Computed values

Task: estimate the PET-OMAD-S (machine-learned potential) result for Ta2Nb2VMoN6 in P-6 (+3% uniaxial strain along [0001]).
Answer: volume per atom 11.0 Å3/atom

Q: What does LDA give for Nb2Hf3N5 in R-3m?
A: The volume per atom is 10.8 Å3/atom.